Formula  System  Method  Remark  Result
interstitial H in amorphous In-Ga-Zn-O with an In:Ga:Zn atomic ratio of 3:1:2  -  r²SCAN  a learned potential made the glass; not checked against measurements; the RPA puts such levels lower in energy; some of its traps are shallow in r2SCAN, and may ionise in a larger cell  SD over samples of the (+1/-1) charge-transition level between the most stable sites of each charge 0.16 eV
W (110), bare  reaction [C2H5S]* + MoCl5 → Cl* + [C2H5S]MoCl4 at a full inhibitor layer of ethanethiol (bound by EtSH → C2H5S* + ½ H2; 6.1 per nm²), A = 1.48 nm², P = 10 Pa  transition-state theory on r2SCAN+rVV10  not checked against measurements; each molecule is taken to wait as the bound ion; the adsorbed precursor is ionized, so this holds only at about one per cell; with estimated vibrations  Arrhenius activation energy referenced to the adsorbed state at 400 °C 1.81 eV; log10 of the first-order pre-exponential factor for reaction of the adsorbed species in s⁻¹ at 400 °C 11.4; log10(k/s⁻¹) from the adsorbed state at 400 °C -2.2
IrH* dissociation to Ir* and H* on the Ir(111) surface  -  rev-vdW-DF2  this method missed its lab check  E$_{TS}$ − E$_{IS}$, with the adsorbed reactant as initial state 0.40 eV
one Li atom on free-standing monolayer 1H-MoS2 with O in place of both S atoms of one column  -  rev-vdW-DF2 on r2SCAN+rVV10 geometries  not checked against measurements; assumes that the spin changes freely  through-sheet diffusion barrier from where the atom lands 5.54 eV
amorphous InGaZnO$_{4}$ generated with a cooling rate of 270 K/ps  O atom (neighbours Ga at 1.85 Å (which has 4 O), Ga at 1.96 Å (4 O), Zn at 2.00 Å (4 O); 2.29 Å from the defect) at an O vacancy (charge +2; the missing O was bonded to 1 In, 1 Ga and 1 Zn; nearest metals In at 1.9 Å, Zn at 2.0 Å, Ga at 2.5 Å, Ga at 3.1 Å and Ga at 3.3 Å), 1 eV broadening applied, energy calibrant: measured ZnO peak  LAK with a full core hole on r2SCAN geometries  such values missed their lab check; a learned potential made the glass  X-ray absorption onset E$_{onset}$ at the O K edge (0.25 Mb criterion) 532.30 eV; centroid energy of the O K-edge absorption spectrum between 528 and 548 eV 538.55 eV; O K-edge XANES peak energy (peak 1 of 3) 534.3 eV; O K-edge NEXAFS peak energy (2nd peak out of 3) 541.9 eV; photon energy at the 3rd of 3 O K-edge absorption maxima 544.7 eV
isolated neutral Rh–Pt atom pair  lowest electronic state found, positive when Pt carries the partial positive charge  scalar-relativistic r2SCAN  -  dipole moment with the atoms 1.5 Å apart 0.20 D; dipole moment with the atoms 1.6 Å apart 0.08 D; dipole moment with the atoms 1.8 Å apart -0.92 D; dipole moment with the atoms 2 Å apart -1.83 D; dipole moment with the atoms 2.2 Å apart -2.27 D
homogeneous gas reaction SiF$_{4}$ + SiH$_{2}$ → SiH$_{2}$FSiF$_{3}$ (bond insertion)  -  transition-state theory with Eckart tunneling on r2SCAN-D4//ωB97X-D3(BJ)  the same calculation in ωB97M-V missed its lab check on rates; may be far slower at low pressure  common logarithm of the high-pressure limiting rate coefficient in cm³ molecule⁻¹ s⁻¹ at 100 °C -12.6; common logarithm of the high-pressure limiting rate coefficient in cm³ molecule⁻¹ s⁻¹ at 200 °C -12.6; common logarithm of the high-pressure limiting rate coefficient in cm³ molecule⁻¹ s⁻¹ at 300 °C -12.6; common logarithm of the high-pressure limiting rate coefficient in cm³ molecule⁻¹ s⁻¹ at 400 °C -12.5
amorphous indium gallium oxide with an atomic In:Ga ratio of 3:1  O atom (bonded to 2 In and 1 Ga at 1.83 to 2.16 Å) (the lower in coupling of 2 such), non-defective cell, melt-quench realization 4  r2SCAN with semicore states  such values missed their lab check; a learned potential made the glass  ¹⁷O NMR quadrupolar coupling parameter C_Q 4.00 MHz